Calculated properties

Crystal, Symmetry, Case, Theory, Remark, Highest zone-center phonon frequency [cm⁻¹]
Al4CO4, Cmc21, +2% uniaxial strain along [010], r²SCAN+D3(BJ)-ATM, without LO-TO splitting, 917
Cd2Zn2SSe3, P3m1, -, MACE-MPA-0 (machine-learned potential), without LO-TO splitting, 284